| Crystal | Symmetry | System | Method | Remark | Result | observed |
|---|---|---|---|---|---|---|
| monoclinic HfO$_{2}$ | P2$_{1}$/c, No. 14 | interstitial H complexed with a Hf-site vacancy ($\mathrm{H_{i}}$–$\mathrm{V_{Hf}}$), net spin 0 μB at charge +1 and 1 μB at charge 0, in a metastable form at charge 0 | HISS | this method missed its lab check | transition level above valence band (+1/0) 2.17 eV; transition level below conduction band (+1/0) 4.41 eV | - |
| interstitial Sb in a-Si:H with 10 at.% H | - | mean over cells' lowest sites | DD-PBE0 on r²SCAN geometries | not checked against measurements; a learned potential made the glass; an electronic state is unsure; a charge between them is left out, as it didn't stay on the guest | transition level above valence band (+1/-1) 0.75 eV | - |
| alpha-Al$_{2}$O$_{3}$ | R-3c, No. 167 | O-site vacancy complexed with a substitutional Ge impurity at the Al site ($\mathrm{V_{O}}$–$\mathrm{Ge_{Al}}$), net spin 0 μB at charge +1 and 1 μB at charge 0 | DFT (r2SCAN) | this method missed its lab check | transition level above valence band (+1/0) 4.87 eV; transition level below conduction band (+1/0) 2.28 eV | - |
| zinc-blende GaAs | F-43m | B on Ga's site next to a vacancy of As, net spin 1 μB at charge 0 and 0 μB at charge -1, in a metastable form at charge 0 | DD-r²SCAN | the same atoms are lower as another defect; the pair isn't bound at some charges | transition level above valence band (0/-1) 0.93 eV; transition level below conduction band (0/-1) 0.42 eV | - |
| MgO | Fm-3m | N on O's site next to Ti on Mg's site, in its lowest form at each charge | hybrid DFT (HSE06) | not checked against measurements | transition level above valence band (+1/0) 4.06 eV; pressure coefficient of the transition level's height above the valence band (+1/0) 9 meV/GPa; pressure coefficient of the transition level's depth below the conduction band (+1/0) 56 meV/GPa | - |
| monoclinic As$_{2}$Se$_{3}$ | - | interstitial Ar ($\mathrm{Ar_{i}}$) | DD-RSH-CAM | the carriers may be the host's own; a lower state may be missing; the guest may have taken a host atom's site; this method missed its lab check | transition level above valence band (+2/0) 0.43 eV; transition level below conduction band (+2/0) 1.73 eV | - |
| zircon-type ZrSiO$_{4}$ | - | interstitial Ag ($\mathrm{Ag_{i}}$) | r²SCAN with HSE06 band edges | a lower state may be missing; less sure for a partly filled d or f shell; the carriers may be the host's own; the host's gap may be too narrow | transition level above valence band (+2/+1) 1.46 eV; transition level below conduction band (+2/+1) 4.99 eV; transition level above valence band (+1/-1) 5.22 eV; transition level below conduction band (+1/-1) 1.23 eV | - |
| zinc-blende SiC | - | substitutional Sc impurity at the Si site ($\mathrm{Sc_{Si}}$), net spin 1 μB at charge 0 and 0 μB at charge -1 | hybrid DFT (HSE06) | - | transition level above valence band (0/-1) 0.55 eV; transition level below conduction band (0/-1) 1.67 eV | SiC (6H, P63mc): defect level above the valence band = 0.24 eV (for Sc, acceptor); SiC (phase not stated): defect level above the valence band = 0.5 eV (for Sc, acceptor, thermal activation energy at low concentration) |